Task: estimate the r2SCAN ΔSCF result for an In atom (neighbours O at 2.05, 2.10, 2.12, 2.13 and 2.19 Å; nearest metal Ga at 2.84 Å) in a-InGaZnO4 (low density, 4.75 g/cc) (defect-free, quenched sample 1) (remark: not checked against measurements; a learned potential made the glass).
Answer: core-level In 3d binding-energy shift (relative to its element's mean in the defect-free film) -0.05 eV

Q: What does LAK ΔSCF on r2SCAN geometries give for an In atom (neighbours O at 2.09, 2.16, 2.17, 2.24 and 2.33 Å; H at 1.88 Å; nearest metal Ga at 3.07 Å; 1.88 Å from the defect) at interstitial H (charge -1; as H on metal; nearest metals In at 1.9 Å, In at 1.9 Å, In at 2.9 Å, Zn at 3.3 Å and Ga at 3.4 Å) in amorphous indium gallium zinc oxide with an atomic ratio of In:Ga:Zn = 2:1:1 (remark: not checked against measurements; a learned potential made the glass; usually not the lowest form at this charge; without the cell's charged background, about 0.2 eV higher per unit of positive charge)?
A: The core-level In 3d binding-energy shift (relative to its element's mean in the defect-free film) is -0.30 eV.

Q: What does LAK ΔSCF on r2SCAN geometries give for an In atom (neighbours O at 2.09, 2.15, 2.20, 2.28 and 2.35 Å; H at 1.97 Å; nearest metal In at 3.36 Å; 1.97 Å from the defect) at an O vacancy holding one H (charge +1; as H on metal; the missing O was bonded to 4 In; nearest metals In at 2.1 Å, In at 2.1 Å, In at 2.4 Å, In at 2.5 Å and In at 3.6 Å) in amorphous oxide of In and Zn in the atomic ratio 1:1 (remark: not checked against measurements; a learned potential made the glass; without the cell's charged background, about 0.2 eV higher per unit of positive charge)?
A: The core-level In 3d binding-energy shift (relative to its element's mean in the defect-free film) is -0.02 eV.

Q: What does LAK ΔSCF on r2SCAN geometries give for a metal with a share of the trapped electrons at an O vacancy holding one H (charge -1; with two electrons trapped on metals) in amorphous indium gallium zinc oxide with an atomic ratio of In:Ga:Zn = 4:2:3 (remark: not checked against measurements; a learned potential made the glass; without the cell's charged background, about 0.2 eV higher per unit of positive charge; most sites may ionize in a larger cell; some sites include a lasting rearrangement of the glass; most sites are probably less stable than at charge +1)?
A: The core-level In 3d binding-energy shift (relative to its element's mean in the defect-free film, mean over 18 sites where that is In) is -0.42 eV, the core-level In 3d binding-energy shift (relative to its element's mean in the defect-free film, lowest of 18 sites where that is In) is -1.05 eV, the core-level In 3d binding-energy shift (relative to its element's mean in the defect-free film, highest of 18 sites where that is In) is 0.19 eV, the core-level In 3d binding-energy shift (relative to its element's mean in the defect-free film, mean over the 6 sites where it's bonded to 3 O) is -0.51 eV, the core-level In 3d binding-energy shift (relative to its element's mean in the defect-free film, mean over the 3 sites where it's bonded to 3 O and 1 H) is -0.16 eV and the core-level In 3d binding-energy shift (relative to its element's mean in the defect-free film, mean over the 7 sites where it's bonded to 4 O) is -0.39 eV.

Q: What does HSE06 ΔSCF give for an In atom (bonded to 5 O at 2.07 to 2.46 Å; 0.4 Å into the amorphous InGa3Zn2O8 from the interface) in a stack of amorphous Al2O3/amorphous InGa3Zn2O8 heterostructure (remark: atoms' shifts narrowly missed their lab check; one small model of the interface)?
A: The core-level In 3d binding-energy shift (relative to the mean line inside the amorphous InGa3Zn2O8) is 0.09 eV.

Q: What does r2SCAN ΔSCF give for an In atom (with a share of the trapped electrons; neighbours O at 2.06, 2.11 and 2.41 Å; nearest metal Zn at 2.57 Å; 2.63 Å from the defect) at interstitial H (charge -1; as a hydroxyl; nearest metals Zn at 2.4 Å, Zn at 2.4 Å, In at 2.6 Å, Zn at 2.7 Å and Zn at 2.7 Å) in amorphous In-Ga-Zn oxide (In:Ga:Zn = 1:3:6) (remark: not checked against measurements; a learned potential made the glass; metals trap two of the electrons, and in HSE06 such forms are almost never as stable as charge +1; without the cell's charged background, about 0.2 eV higher per unit of positive charge)?
A: The core-level In 3d binding-energy shift (relative to its element's mean in the defect-free film) is -0.37 eV.

Q: What does r2SCAN ΔSCF give for a random atom in amorphous In-Ga-Zn oxide (In:Ga:Zn = 1:1:4) (defect-free) (remark: not checked against measurements; a learned potential made the glass)?
A: The core-level In 3d binding-energy shift (relative to its element's mean in the defect-free film, highest of 8 sites) is 0.35 eV, the scatter (1σ) of the core-level In 3d binding-energy shift (over 8 sites) is 0.24 eV, the core-level O 1s binding-energy shift (relative to its element's mean in the defect-free film, mean over 32 sites) is -0.03 eV, the core-level O 1s binding-energy shift (relative to its element's mean in the defect-free film, lowest of 32 sites) is -0.64 eV, the core-level O 1s binding-energy shift (relative to its element's mean in the defect-free film, highest of 32 sites) is 0.82 eV and the scatter (1σ) of the core-level O 1s binding-energy shift (over 32 sites) is 0.35 eV.

Task: estimate the r2SCAN ΔSCF result for an In atom (with a share of the trapped electrons; neighbours O at 2.04, 2.06, 2.17 and 2.36 Å; nearest metal Ga at 2.66 Å; 1.77 Å from the defect) at an O vacancy (charge 0; the missing O was bonded to 3 In and 1 Ga; nearest metals Ga at 1.6 Å, In at 1.8 Å, In at 2.4 Å, In at 2.7 Å and In at 3.4 Å) in amorphous indium gallium zinc oxide with an atomic ratio of In:Ga:Zn = 3:1:1 (remark: not checked against measurements; a learned potential made the glass).
Answer: core-level In 3d binding-energy shift (relative to its element's mean in the defect-free film) -0.16 eV